Computed values

Compound	Symmetry	System	Method	Remark	Result
trigonal Al₄P₃As	P3m1	-	DFT (PBEsol)	-	conduction-band effective mass 0.33 m₀
(100)-oriented tetragonal MoAl surface	P4/nmm	9.6 Å film	DFT (r2SCAN)	-	D(E) averaged from about 0.2 eV below to about 0.2 eV above EF 0.734 states/eV per atom
monoclinic In₇GaAsSb₇	Cm	neutral As-on-In antisite defect (As_In) (site 7 of 7), 48-atom cell, from the pure elements	optPBE-vdW	doubtful: it includes the strain energy of another functional's geometry	formation energy E_f 1.1 eV
orthorhombic MgHg₂Te₃	Cmc2₁	-	DFT (PBEsol)	-	shear sound speed (polycrystalline) 1.379 km/s; Debye temperature from elastic constants 142.4 K
orthorhombic CsLiCu₂Br₄	I222	neutral Cs interstitial (Csᵢ), 32-atom cell, from the pure elements	hybrid DFT (HSE06)	doubtful: it includes the strain energy of another functional's geometry	formation energy E_f 0.7 eV
Cs2TeCl4Br2	I4/mmm	(100) surface, 7.5 Å film	HISS	-	calculated smallest direct gap 3.829 eV
orthorhombic In₂SnMoO₈	Cmmm	-	DFT (r2SCAN)	-	a 6.687 angstrom; lattice constant b 6.942 angstrom; c-axis length 6.397 angstrom; crystal density 6.401 g/cm³; mean distance to the closest neighbouring atom 1.969 angstrom; minimum interatomic distance 1.911 angstrom
Hg2TeS	P1	-	DFT (PBEsol)	-	conduction-band effective mass 0.50 m₀